Simulation summary

formula & symmetry & case & functional & result \\
\hline
ordered Hf0.5Ti0.5Te2 & C2/m, monoclinic & - & r2SCAN+D3(BJ) & mean distance from Hf to its 6 nearest neighbours 2.852 Å \\
Ti2HfTaC2N2 & Cm, monoclinic & 1/1 superlattice & DFT (r2SCAN) & mean distance from Hf to its 6 nearest neighbours 2.237 Å; mean distance from Ta to its 6 nearest neighbours 2.206 Å \\